Calculated properties

Compound	Symmetry	System	Theory	Remark	Result
the reaction NiCp2(g) + 25/2 O2(g) → Ni(s) + 10 CO2(g) + 5 H2O(g)	-	-	r2SCAN+rVV10//rev-vdW-DF2	this method missed its lab check, putting depositions too far uphill	electronic reaction energy -52.92 eV; reaction free energy with each gas at 1 bar (200 °C) -53.17 eV; reaction free energy with each gas at 1 bar (300 °C) -53.31 eV; reaction free energy with each gas at 1 bar (400 °C) -53.45 eV
B2 Zr1	P6/mmm	palladium diffusion via vacancies, on Zr's site, paired with a vacancy of Zr	optB86b-vdW on r2SCAN geometries	the same calculation in r2SCAN missed its lab check; may not be converged with the cell's size	activation energy of diffusion at a fixed vacancy concentration 4.19 eV
hydroxylated α-Al2O3(0001) with 15.3 bridging OH per nm²	-	reaction O-H* + (O)2TaCl3* → (O)3TaCl2* + HCl (later ligand exchange; following O-H* + TaCl5 → O-TaCl4* + HCl and then O-H* + O-TaCl4* → (O)2TaCl3* + HCl; the grafted Ta is bonded to two O and one OH of the surface), 1.37 nm² cell	RPBE//r2SCAN+rVV10	not checked against measurements	reaction energy (to the separated products) 0.71 eV; reaction energy (to the adsorbed products, before desorption) 0.69 eV; desorption energy of the gaseous product 0.03 eV
amorphous SiO2 terminated with free OH groups at 1.4 per nm²	-	etch step (*O)SiF3 + HCl(g) → *OH + SiClF3(g) (HCl breaking the last Si-O back bond; once the site has reacted with 2 HF), at the Si that starts bonded to F at 1.56, F at 1.57, F at 1.58 and O at 1.59 Å, whose 1.59 Å bond breaks, 1.45 nm² cell	r2SCAN+rVV10	one patch of a glass that a learned potential made; one site of one small amorphous model; the surface is metastable, as it has a lower form	highest occupied level of the slab (after the step, with any gaseous product gone, relative to vacuum) -7.61 eV; lowest unoccupied level of the slab (after the step, with any gaseous product gone, relative to vacuum) -1.96 eV; change in the cell's outward dipole (after the step, with any gaseous product gone, from the surface before the step) 0.28 e Å
Ruddlesden-Popper-type Sr4Ti3O10 with 1 La and 1 Sc substituting for Sr and Ti, respectively, per 2 formula units	-	lowest arrangement found, stress-free, space group P1, the ideal Ruddlesden-Popper cell's axes a ≤ b	r2SCAN+rVV10	not checked against measurements; the Ruddlesden-Popper cell can't hold tilts that may lower it; includes local shifts around the defects	mean polar displacement of Ti along a 0.001 Å; mean polar displacement of Ti along b 0.014 Å; mean polar displacement of Ti along c 0.027 Å
pseudomorphic Al0.25Ga0.75N/GaN(0001)	-	Ga atom (bonded to 1 H at 1.82 Å and 4 N at 1.97 to 2.03 Å; bonded to the added H; 1.6 Å into the GaN from the interface at the N face (000-1) of GaN) at interstitial H (charge -1; 2.3 Å into the GaN from the interface at the N face (000-1) of GaN) in a stack	r2SCAN ΔSCF on HSE06 geometries	atoms' shifts narrowly missed their lab check; one small model of the interface; the alloy is an ordered stand-in	core-level Ga 2p binding-energy shift (relative to the same atom without the defect) -0.71 eV
indium zinc oxide (amorphous, 1 In per 3 Zn)	-	Zn atom (bonded to 4 O; 2.75 Å from the defect) (the lower in coupling of 2 such) at interstitial H (charge -1; as a hydroxyl; nearest metals Zn at 2.4 Å, Zn at 2.4 Å, Zn at 2.7 Å, Zn at 2.8 Å and Zn at 2.9 Å)	LAK on r2SCAN geometries	such values missed their lab check; a learned potential made the glass; it may ionize in a larger cell; metals trap two of the electrons, and in HSE06 such forms are almost never as stable as charge +1; includes a lasting rearrangement of the glass	quadrupole coupling C_Q of ⁶⁷Zn 15.9 MHz
vitreous Ta2O5	-	reaction Ta-O + CH3OH → Ta-OCH3 + H-O of one molecule with one Ta-O bond, at one 1.9 Å bond picked for a low transition state, with the attacked Ta bonded to 6 O, and the leaving O to 2 Ta at an angle of 130° to the bond	rev-vdW-DF2 on r2SCAN+rVV10 geometries	not checked against measurements; a learned potential made the glass; other bonds change too; the search is unsure in glasses with a metal	energy of the molecule beside the bond before it reacts (relative to the free gas and the empty glass) 0.01 eV
RuCp2 adsorbed on GaN(10-10), with one OH on each top Ga and one H on each top N	-	coverage 1.01 per nm², intact	r2SCAN+rVV10	-	net Bader charge on the adsorbate 0.02 e; vacuum level shift on adsorption -0.38 eV
Ta at the Σ3(111)[1-10] coherent twin boundary in fcc Ir	-	1.3 solute atoms per nm²	DFT (PBEsol)	the same calculation in r2SCAN missed its lab check	segregation energy from its most stable site in bulk Ir (negative if bound) (most stable site) -0.11 eV
the reaction Al(CH3)Cl2* → Al(CH3)Cl* + Cl* on Co(0001)	-	-	harmonic transition-state theory on r2SCAN+rVV10//rev-vdW-DF2	the same calculation in rev-vdW-DF2 missed its lab check on barriers; a bond is so stretched that an adsorbate may be little more than its pieces; further bonds break past the saddle	log10 of the forward rate constant in s⁻¹ (200 °C) 12.5; log10 of the forward rate constant in s⁻¹ (300 °C) 12.4; log10 of the forward rate constant in s⁻¹ (400 °C) 12.4
rutile TiO2	-	osmium dopant on a titanium site, net spin 1 μB at charge +3 and 2 μB at charge +2	HSE06 hybrid DFT	depends on the cell's size; the host also self-traps holes; such energies were too low in their lab check	vertical emission energy if radiative (hole capture at charge +2) 0.40 eV; vertical photoionization energy (hole release from charge +3) 1.94 eV
bare RuAl(110)	-	etch step CH3Cl(g) → CH3 (on 1 Al and 2 Ru) + Cl (on 2 Ru) (CH3Cl breaking its C-Cl bond), 1.00 nm² cell	r2SCAN+rVV10	not checked against measurements; its electronic state is in doubt; r2SCAN+rVV10's magnetism here may be an artefact	reaction energy (from the separated reactants to the product) -2.42 eV
zincblende SiGe	-	defect pair of a silicon vacancy and a phosphorus dopant on a germanium site, an ordered alloy, net spin 2 μB at charge -1 and 1 μB at charge -2	HISS	the spin is unsure; such values missed their lab check	emission width at 0 K (hole capture at charge -2) 0.13 eV
Hf1 O4 Zr1	P-1	strontium dopant on a zirconium site, an ordered alloy, in the growth that favours it most, with chemical potentials relative to the elements of -5.72 eV for Sr and -9.04 eV for Zr	r2SCAN with HSE06 band edges + a polaron self-interaction correction	not checked against measurements	formation energy with Fermi level at valence band top (charge -1) 5.46 eV
wurtzite AlN	P63mc	Li on Al's site, net spin 3 μB at charge +1 and 2 μB at charge 0, in a metastable form at charge 0	HISS	the spin is unsure; such values missed their lab check	vertical emission energy if radiative (electron capture at charge +1) 4.67 eV; vertical photoionization energy (electron release from charge 0) 6.59 eV; vertical photoionization energy (hole release from charge +1) 1.94 eV
gallium zinc oxide (amorphous, 2 Ga per 1 Zn)	-	O atom (bonded to 3 Ga; 2.97 Å from the defect) at an O vacancy (charge +2; the missing O was bonded to 2 Ga and 1 Zn; nearest metals Ga at 2.0 Å, Ga at 2.3 Å, Zn at 2.5 Å, Ga at 3.1 Å and Ga at 3.4 Å)	HSE06 on r2SCAN geometries	such values missed their lab check; a learned potential made the glass; includes a lasting rearrangement of the glass	quadrupole coupling C_Q of ¹⁷O 6.17 MHz
reaction Si2H6* → 2 SiH3* on Si-terminated MnP-type RhSi(011) (axes b < a < c) precovered with 12.6 Si per nm²	-	1.58 nm² cell	harmonic transition-state theory on RPBE//rev-vdW-DF2	the search may have missed a lower arrangement of the layer	log10 of the backward rate constant in s⁻¹ (300 °C, per site at unit coverages) -5.3; log10 of the reaction probability per collision from the gas (300 °C) -13.8
first intermediate in the aqueous cleavage of the Si-N bond of SiF2-NH in the ring SiF2NH(SiH2NH)3 (a cluster model of silicon nitride) by OH⁻	-	3 further explicit waters, etchant at 1 mol/L, associative path; at this point: adduct	ωB97M-V/SMD//B3LYP-D4	-	Si-N Wiberg bond order (bond to the leaving group) 0.77; intrinsic atomic orbital charge on the central Si 1.86 e; intrinsic atomic orbital charge on the leaving N -1.20 e; Si-O Wiberg bond order (new bond) 0.42
Pd2Al3	P-3m1	-	r2SCAN meta-GGA	not checked against measurements	bulk ballistic conductance per area at 300 K (along [0001]) 0.435 ×10¹⁵ S/m²
the gas-phase protolysis SnCl2 + (CH3)3CNH2 → Sn((CH3)3CNH)Cl + HCl	-	-	collision-limit rate theory on PBE0-D3(BJ)//ωB97X-D3(BJ)	the same calculation in ωB97M-V missed its lab check on rates; no saddle was found, and the real rate may be far lower	log10 of an upper bound on the rate constant in cm³ molecule⁻¹ s⁻¹ (100 °C, high-pressure limit) -21.5; log10 of an upper bound on the rate constant in cm³ molecule⁻¹ s⁻¹ (200 °C, high-pressure limit) -19.3; log10 of an upper bound on the rate constant in cm³ molecule⁻¹ s⁻¹ (300 °C, high-pressure limit) -17.8; log10 of an upper bound on the rate constant in cm³ molecule⁻¹ s⁻¹ (400 °C, high-pressure limit) -16.8
NH2/NH-terminated β-Si3N4(0001) (6.0 NH2 nm⁻², 6.0 NH nm⁻²)	-	band of the antisymmetric N-H stretch of weakly hydrogen-bonded NH2 bonded to Si (the lower in wavenumber of 2 such; 2 modes per cell) at the reacting site after the step N-H* + HfI4 → N-HfI3* + HI, 1.5 nm² cell	rev-vdW-DF2	not checked against measurements; the product may have lower forms	infrared intensity (per cell, field normal to the surface) 0.9 km/mol
an O vacancy near the interface of amorphous Al2O3 on amorphous SiO2	-	5.2 Å into the amorphous Al2O3 from interface 1, total charge +2, reaction: H in the O vacancy + H on a nearby anion → the vacancy + H2	r2SCAN meta-GGA	one path at one site in one model; an end point may not be fully relaxed; may include a change elsewhere in the stack; not checked against measurements	forward barrier 0.47 eV; reverse barrier 1.33 eV; reaction energy (final less initial state) -0.86 eV
Re	P63/mmc	free-standing 1.25 nm diameter [2-1-10] nanowire, 23 atoms per repeat	r2SCAN meta-GGA	-	mean change in bond length on relaxing from the ideal cut -1.7 %; largest distance between nuclei across the wire 11.1 Å